Within RPBE//rev-vdW-DF2, NH<sub>3</sub> on Cp-precovered Ru(10-15) (1.8 Cp/nm²) (1.69 nm² cell) (remark: the same calculation in rev-vdW-DF2 missed its lab check on clean surfaces; the clean surface's cell may differ in width) is found to have an E<sub>ads</sub> − E<sub>ads</sub>(clean surface), positive if weaker of 0.44 eV.